Formula	Case	Method	Remark	Binding energy versus interstitial F 5.1 Å into amorphous InGaZnO4, positive if bound, p-type limit with EF at the a-InGaZnO4 VBM [eV]
an O vacancy with added F near the interface of amorphous SiO2 on amorphous InGaZnO4	1.2 Å into the amorphous InGaZnO4 from interface 2	r²SCAN	one site in one model; includes a wider rearrangement of the stack; a lower structure may be missing; not checked against measurements	2.27